Simulation summary

Q: What does DD-r²SCAN give for a nitrogen–vacancy defect pair (N_C–v_C) in 3C-silicon carbide (ground-state structure at each charge state q) (remark: not checked against measurements)?
A: The relaxation volume for q = -1, E_F at the VBM is -1.4 Å3, the relaxation volume at charge -1, Fermi level at the bottom of the conduction band is -1.1 Å3, the lowest (most negative or least positive) strain derivative of the formation energy among defect orientations, (001) biaxial tension, charge state -1, Fermi level at the valence band maximum is -39 meV/%, the maximum dE_f/dε over defect orientations for biaxial tensile strain in the (001) plane, q = -1, E_F at the VBM is 61 meV/%, the minimum ∂E_form/∂ε over orientations, uniaxial tension along [110] with lateral relaxation, charge state -1, Fermi level at E_v is -109 meV/% and the max. dE_f/dε over orientations (uniaxial stress ∥ [110], tensile ε > 0, q = -1, E_F = E_VBM) is 174 meV/%.

Task: estimate the r²SCAN result for a Ga atom (bonded to 4 O; 3.73 Å from the defect) at interstitial H (charge -1; as a hydroxyl; nearest metals Ga at 2.4 Å, Zn at 2.5 Å, Zn at 2.5 Å, Ga at 2.8 Å and In at 3.0 Å) in amorphous In-Ga-Zn-O (In:Ga:Zn = 1:4:1) (remark: such values missed their lab check; a learned potential made the glass; it may ionize in a larger cell; metals trap two of the electrons, and in HSE06 such forms are almost never as stable as charge +1; the sign means little, as η is near 1).
Answer: nuclear quadrupole coupling constant C_Q of ⁷¹Ga 15.1 MHz and quadrupole asymmetry parameter η 0.90

Task: estimate the DD-RSH-CAM result for Ni on Mo's site in 3R-MoS2 (space group R3m) (remark: a charge may not be stable; this method missed its lab check).
Answer: lowest charge state that is stable -3 e

Task: estimate the PBEsol result for a manganese-for-aluminum substitution (Mn_Al) in L12 scandium trialuminide (space group No. 221) (remark: it may have changed its form; not checked against measurements).
Answer: ΔE_f at -2% biaxial strain in the (001) plane, lowest-energy defect orientation -69 meV